| Formula | Symmetry | Theory | Result |
|---|---|---|---|
| KTlCdF6 | P312 | r²SCAN + SOC | valence-band spin splitting 20 meV; conduction-band spin splitting 0.00 meV |
| monoclinic Sr2SnO9P2 | C2/c, no. 15 | r2SCAN | atomic volume 12.7 Å³/atom |